Ni3Pt3Fe2 [Pmm2], under biaxial strain of +0.8% in the (001) plane / DFT-PBEsol / spin polarization near EF: -54.21 % / maximum spin magnetic moment on a single atom: 3.079 μB / energy relative to the unstrained structure: 1.518 meV atom⁻¹ / ⟨σ∥⟩ (tension positive): 3.014 GPa
nickel(II) telluride, 2D form, biaxial in-plane strain ε = +3.6% / DFT-PBE / ⟨dNN⟩: 2.483 Å / thickness between the outermost atoms: 3.475 Å / minimum first-shell coordination distance d_min of Te: 2.483 Å / maximum first-shell bond length around tellurium: 2.526 Å
ordered WS1.5Se0.5 [P-6m2], P-6m2 site ordering, fraction of unlike pairs = 15% / BLYP (remark: doubtful: it includes the strain energy of another functional's geometry) / energy relative to the P-3m1 ordering with 20% unlike pairs: -0.118 meV atom⁻¹
Al4Ni2W3 [C222] / DFT-PBE / volume per atom: 14.4 Å³/atom